Calculated properties

1. rhombohedral indium gallium zinc oxide (#160), substitutional Co on the In site, ordered cell, defect charge +1, 1 unpaired e⁻, free-carrier scattering omitted, isotropic average: HSE06 (partly with r²SCAN force constants) + T-matrix and Boltzmann transport (remark: the same calculation in r2SCAN missed its lab check on dopants that give free carriers; the defect's scattering is probably a little low; leaves out scattering by the defect's spin or reorientation; the change in the bonds probably reaches beyond the atoms calculated; the real, disordered material conducts heat much less well) lattice heat conductivity for 1 × 10¹⁷ defects per cubic centimetre at 300 K 24.6 W/(m K), κ$_{L}$ at 300 K with 1 × 10¹⁸ defects/cm³ 24.6 W/(m K), lattice thermal conductivity at 300 K for a defect concentration of 1 × 10¹⁹ cm⁻³ 24.2 W/(m K), κ$_{latt}$(300 K) at a defect concentration of 1×10²⁰ cm⁻³ 21.8 W/(m K), κ$_{L}$ at 300 K with 1 × 10²¹ defects/cm³ 14.2 W/(m K)